Within LDA, a sheet of FeNiCl4 (space group C2/m) (1 layer) is found to have a total magnetic moment per atom of 1.0 Bohr magnetons per atom. Within LDA, a sheet of 2H-WTe2 (space group P63/mmc) (4 layers) is found to have a CBM depth below vacuum of 4.0 eV. Within PBEsol, a sheet of Pt4SSe7 (space group Pm) (2 layers) (remark: doubtful) is found to have an E_vac − E_VBM of 4.8 eV. Within LDA, a neutral In-on-Al antisite in InAlSb2 (space group P-4m2) (32-atom cell) is found to have an average outward relaxation of the first-neighbor shell around the defect of 0.115 Å and a maximum atomic displacement in the host lattice of 0.115 Å.